DD-r²SCAN predicts that the complex formed by a vacant Ga site and a S substitutional on O in β-gallia (Ga site with 4 O neighbours at a mean 1.84 Å and O site with 3 Ga neighbours at a mean 1.87 Å, magnetic moment 0 μ_B at q = +3 and 1 μ_B at q = +2) (remark: it has rearranged away from the named sites; the same atoms are lower as another defect; one charge is never the lowest (negative U); one vibration describes it poorly; such values missed their lab check) has a Huang–Rhys factor in charge state +3, starting from the geometry of charge state +2 of 89, a ħΩ (charge +3, +3/+2 configuration coordinate) of 17 meV and a ħΩ (charge +2, +3/+2 configuration coordinate) of 22 meV.
r2SCAN meta-GGA predicts that interstitial As in zinc-blende GaAs [F-43m] (net spin 0 μB at charge +1 and 1 μB at charge 0, in a metastable form at charge 0) (remark: one vibration describes it poorly; such values missed their lab check) has a Huang–Rhys factor in charge state +1, starting from the geometry of charge state 0 of 56, a ħΩ (charge +1, +1/0 configuration coordinate) of 12 meV, a ħΩ (charge 0, +1/0 configuration coordinate) of 13 meV and a PL FWHM (0 K, hole capture, initial charge 0) of 0.07 eV.
HSE06 hybrid DFT predicts that a Sb substitutional on Cd in zinc-blende cadmium(II) telluride (total magnetic moment 0 μB for q = +1 and 1 μB for q = 0) (remark: one vibration describes it poorly; such values missed their lab check) has a Huang–Rhys factor in charge state +1, starting from the geometry of charge state 0 of 83, a ħΩ (charge +1, +1/0 configuration coordinate) of 9 meV, a ħΩ (charge 0, +1/0 configuration coordinate) of 6 meV and a PL FWHM (0 K, hole capture, initial charge 0) of 0.14 eV.